Computed values

## Hf4NbGa3 (I4/mmm)
r2SCAN results
density of states within about 0.2 eV of the Fermi level: 0.312 states/eV per atom

## trigonal PdPtZnTe₆ (#149), at the lattice parameters of PdPtNiTe₆
r2SCAN results
density of states within about 0.2 eV of the Fermi level: 0.443 states/eV per atom

## triclinic C₅H₆N₂Se₄ (#2), at a pressure of 6 GPa
r²SCAN+D3(BJ) results
volume: 11 Å³ per atom

## Ba2LaTaO6 (R-3), -1% biaxial strain in the (11-20) plane
PBEsol results
remark: doubtful: the cells may differ in a second way, such as a distortion that only some of them made, so their differences needn't come from the stated change
hole mass (harmonic mean over directions): 1.427 m_e
energy relative to the unstrained cell: 1.385 meV/atom
mean in-plane stress, positive in tension: -1.723 GPa

## triclinic C₁₂H₁₀Cl₂CdN₂O₄ (#2)
HSE06+D3(BJ) results
calculated smallest direct gap: 3.897 eV

## Ni6ZnSn (P-6m2)
MACE-MPA-0 (machine-learned potential) results
lowest optical phonon at the zone centre (negative if imaginary): 98.36 cm⁻¹

## monoclinic Ag₃Au₃In₂ (#5), biaxially strained by +2% in the (001) plane
PBEsol results
remark: doubtful
density of states within about 0.4 eV of the Fermi level: 0.312 states/eV per atom
energy relative to the unstrained cell: 3.774 meV/atom

## monoclinic Pd₅NiGe₄ (#6), uniaxial strain ε = +0.75% along [100]
HSE06 results
density of states within about 0.2 eV of the Fermi level: 0.149 states/eV per atom
energy relative to the unstrained cell: 0.291 meV/atom
uniaxial stress, positive in tension: 0.823 GPa

## 3R-NbS₂
LDA results
formation energy: -1.3 eV per atom
measured: NbS2 (phase not stated): formation enthalpy = -356 kJ/mol (298.15 K)

## ZnCd3S4 (Pm)
HSE06 results
calculated smallest direct gap: 2.363 eV
median energy of the optical transitions: 7.270 eV

## Al7PAs2Sb4 (R3m)
HSE06 results
calculated band gap: 1.0 eV

## tetragonal ordered Mg₀.₅Zn₀.₅O (#122), biaxially strained by +0.75% in the (001) plane
MACE-MPA-0 (machine-learned potential) results
volume: 12 Å³ per atom